Calculated properties

Compound & System & Theory & Remark & Result \\
\hline
dimerized Si(100)-(2×1) surface saturated with one H atom per dimer atom & reaction Mo(NMe2)4 → Mo(NMe2)3* + NMe2* (opening one of the surface's Si-Si bonds; Mo(NMe2)4 = tetrakis(dimethylamido)molybdenum), 1.18 nm² cell & r2SCAN+rVV10 & this method missed its lab check on barriers; a higher saddle may lie on the way; a structure isn't fully relaxed; an unconfirmed saddle & transition-state energy (relative to the separated reactants) 0.30 eV \\
amorphous SiO$_2$ with 4.1×10¹⁴ OH/cm² & reaction Mo(CO)6 → Mo(CO)5* + CO at a full inhibitor layer of (dimethylamino)trimethylsilane (bound by SiMe3(NMe2) + H* → SiC3H9* + C2H7N; 2.8 per nm²), less one molecule per cell,, 1.45 nm² cell & optB88-vdW//r2SCAN+rVV10 & not checked against measurements; one patch of a glass that a learned potential made; the slab has a lower form & transition-state energy (relative to the separated reactants) 0.56 eV; activation barrier (from the adsorbed state) 1.36 eV; shift of the transition-state energy by the inhibitor (inhibited less uninhibited surface, each at its best site) 0.42 eV; reaction energy (from the separated reactants to the adsorbed products) 0.30 eV; reaction energy (from the separated reactants to the separated products) 0.54 eV \\